DFT results

According to LAK, SnGe2SiSe4S4 (space group P2) (remark: doubtful: it includes the strain energy of another functional's geometry) has a formation enthalpy of -0.44 eV atom⁻¹. At the SevenNet-0+D3(BJ) (machine-learned potential) level, CdZn3Ba4O4S4 (space group Cm, No. 8) shows a formation enthalpy of -1.82 eV atom⁻¹. According to DFT-r2SCAN, AuCu3Ir4Ba8 (space group R3m, No. 160) (remark: doubtful) has a formation enthalpy of -0.25 eV atom⁻¹. According to MACE-MPA-0 (machine-learned potential), SnTi2Ca2O8 (space group C2/m, No. 12) has a formation enthalpy of -2.95 eV atom⁻¹. At the TM level, CdMgSeTe (space group Cc, No. 9) (remark: doubtful: it includes the strain energy of another functional's geometry) shows a formation enthalpy of -0.73 eV atom⁻¹. At the DFT-r2SCAN level, MgSrBaSi2O7 (space group P21, No. 4) shows a formation enthalpy of -3.27 eV atom⁻¹. At the vdW-DF3-opt1 level, As3Se4 (space group R-3m) shows a formation enthalpy of -0.05 eV atom⁻¹. At the DFT-PBEsol level, AlRuTa8C6 (space group P-6m2, No. 187) shows a formation enthalpy of -0.62 eV atom⁻¹. At the DFT-r2SCAN level, CdZnNi6O14 (space group R3, No. 146) shows a formation enthalpy of -0.99 eV atom⁻¹. According to DFT-r2SCAN, InGa3S6 (space group P1) has a formation enthalpy of -0.80 eV atom⁻¹. According to DFT-PBEsol, AlGa6BP4Sb4 (space group Cm, No. 8) has a formation enthalpy of -0.12 eV atom⁻¹. At the PBEsol+D3(BJ) level, CaSrNI (space group R-3m, No. 166) (remark: doubtful: it includes the strain energy of another functional's geometry) shows a formation enthalpy of -1.69 eV atom⁻¹. According to rVV10, Ta4SeS7 (space group R3m) has a formation enthalpy of -1.08 eV atom⁻¹. At the DFT-r2SCAN level, PbSn2S2Se (space group Cmc21) (remark: doubtful: it includes the strain energy of another functional's geometry) shows a formation enthalpy of -0.48 eV atom⁻¹. According to DFT (LDA), AgSc3Mg4 (space group P4/mmm, No. 123) (remark: doubtful: it includes the strain energy of another functional's geometry) has a formation enthalpy of -0.06 eV atom⁻¹. At the MS0 level, Co2ZrAs2 (space group P4/nmm, No. 129) (remark: doubtful: it includes the strain energy of another functional's geometry) shows a formation enthalpy of -0.65 eV atom⁻¹.